- wurtzite AlN in P6<sub>3</sub>mc, carbon–boron complex (C<sub>N</sub>–B<sub>Al</sub>), charge 0, spin 1/2, about C1 symmetry, nucleus: N with 4 Al at 1.89 to 1.91 Å, 3.03 Å from the atom with the most spin: HSE06 hybrid DFT principal ¹⁴N hyperfine value (smallest in size) 4.11 MHz, principal ¹⁴N hyperfine value (middle in size) 4.17 MHz, principal ¹⁴N hyperfine value (largest in size) 12.4 MHz, core-polarization part of the isotropic ¹⁴N hyperfine coupling -2.59 MHz
- beta-Si<sub>3</sub>N<sub>4</sub>, silicon-site bismuth (Bi<sub>Si</sub>), charge 0, spin 1/2, about Cs symmetry, nucleus: N with 2 Si at 1.68 to 1.69 Å and 1 Bi at 2.09 Å, 3.48 Å from the atom with the most spin: HSE06 hybrid DFT (remark: this charge is never the stable one) principal ¹⁴N hyperfine value (smallest in size) 30.2 MHz, principal ¹⁴N hyperfine value (middle in size) 30.3 MHz, principal ¹⁴N hyperfine value (largest in size) 54.8 MHz, core-polarization part of the isotropic ¹⁴N hyperfine coupling -7.53 MHz